Simulation summary

Formula & Space group & Case & Theory & Remark & Result \\
\hline
low-density amorphous structure of InGaZnO4 at 5.53 grams per cubic centimetre & - & O atom (bonded to 3 Ga; 2.46 Å from the defect) at an O vacancy (charge 0; the missing O was bonded to 2 Ga and 2 Zn; nearest metals Ga at 1.2 Å, Zn at 1.8 Å, Zn at 1.9 Å, Ga at 2.6 Å and Ga at 2.9 Å) & r2SCAN meta-GGA & not checked against measurements; a learned potential made the glass; with the core hole its sign may differ & initial-state contribution to the O 1s binding energy shift from the average over O atoms in the defect-free film 0.68 eV; defect-induced initial-state shift in the O 1s binding energy of the same atom 0.19 eV \\
α-quartz SiO2 & P3221, No. 154 & hydrogen–boron defect pair (H_i–B_Si), defect charge of 0 & r2SCAN meta-GGA & - & Q_O (Bader, single atom at r = 1.3 Å from the defect centre) -1.48 e; Q_O (Bader, single atom at r = 1.5 Å from the defect centre) -1.61 e; Q_O (Bader, single atom at r = 2.0 Å from the defect centre) -1.61 e; Q_O (Bader, single atom at r = 2.2 Å from the defect centre) -1.60 e; Q_Si (Bader, single atom at r = 2.7 Å from the defect centre) 3.23 e; Q_Si (Bader, single atom at r = 2.8 Å from the defect centre) 3.23 e \\
Sn at the (310)[001] Σ5 STGB of bcc Mo & - & replacing Mo, 6.37 solute atoms per nm² & r2SCAN meta-GGA & the solute changed the boundary's structure & minimum Sn-Mo distance 2.89 Å; nearest-neighbor Sn-Sn distance (shortest) 3.15 Å; Sn solute Bader net charge -0.16 e; additional expansion perpendicular to the boundary plane vs. the clean boundary 0.27 Å \\
bare Ru(0001) surface & - & Cl atom (bonded to Hf, and to Ru of the surface; one of 3 alike) of intact adsorbed HfCl4, areal coverage of 0.99 per square nanometer & r2SCAN ΔSCF on r2SCAN+rVV10 geometries & its lab check passed, but had no case like this & Cl 2p3/2 binding energy (referenced to the Fermi level, calibrated to one measured line) 198.57 eV \\
a free-standing (110) film of 5 cation layers cut from polar orthorhombic (Pmn21) HfO2 & - & indexed on a 3.4 × 5.1 × 3.8 Å cell, at +1.5% biaxial strain, bare & PBEsol on r2SCAN+rVV10 geometries & not checked against measurements & surface formation energy (mean of both faces, relative to the equally strained crystal) 1.41 J m⁻²; energy with respect to strain-free monoclinic bulk (P21/c) 552.3 meV per cation; energy of the bulk counterpart under the same strain above the strain-free bulk P21/c phase 130.8 meV per cation; absolute difference in E_vac between the top and bottom surfaces 0.01 eV \\
pristine W(110) & - & reaction TaCl5 → TaCl4* + Cl* at a full inhibitor layer of (dimethylamino)trimethylsilane (bound by SiMe3(NMe2) → SiC5H14N* + ½ H2; 2.0 per nm²), less one molecule per cell,, 1.48 nm² supercell, gas pressure 10 Pa & transition-state theory on r2SCAN+rVV10 & not checked against measurements; with estimated vibrations & Arrhenius activation energy of the surface reaction starting from the adsorbed state at 400 °C 0.94 eV; lg(A/s⁻¹) for the forward reaction of the adsorbed reactant, T = 400 °C 13.2; log10(k/s⁻¹) from the adsorbed state at 400 °C 6.2; log10(k_−1/s⁻¹) for the reverse step at 400 °C 3.7; log10 of the gross forward rate per site in s⁻¹ at 400 °C, not corrected for the reverse reaction 4.0 \\
thermal ALD of Ir on Ir(111) from Ir(MeCp)(chd), then chd & - & doses: 10 Pa for 2 s then 100 Pa for 10 s, with 5 s purges, chd: 1,3-cyclohexadiene & a mean-field microkinetic model on rev-vdW-DF2 (worse than guessing on published processes) & this model missed its lab check; the model has no sink for the precursor's carbon, so any that stays limits growth; no growth of Ir, with solid C favoured; that may be false, as this functional puts deposition too far uphill & net growth per cycle (GPC) of Ir at 100 °C 0.00 atoms/nm²; net growth per cycle (GPC) of Ir at 200 °C 0.00 atoms/nm²; net growth per cycle (GPC) of Ir at 300 °C 0.00 atoms/nm²; net growth per cycle (GPC) of Ir at 400 °C 0.00 atoms/nm² \\
diamond cubic Si & - & chlorine interstitial, N↑ − N↓ equivalent to 0 μB at q = +1 and 1 μB at q = 0 & HSE06 hybrid DFT & depends on the cell's size; such values missed their lab check & Franck–Condon shift d_FC in charge state +1, from the geometry of charge state 0 0.03 eV; S_HR in charge state +1, from the geometry of charge state 0 1.1; effective harmonic phonon energy of the q = +1 potential energy curve in the +1/0 configuration coordinate diagram 28 meV; Franck–Condon shift d_FC in charge state 0, from the geometry of charge state +1 0.02 eV; S_HR in charge state 0, from the geometry of charge state +1 0.96; effective harmonic phonon energy of the q = 0 potential energy curve in the +1/0 configuration coordinate diagram 23 meV \\